Simulation summary

According to SevenNet-l3i5 (machine-learned potential), a neutral H monovacancy (V_{H}) in ZrTiH2 in Pmmm, No. 47 (relative to the pure elements, supercell of 32 atoms) has an E_form of 1.10 eV.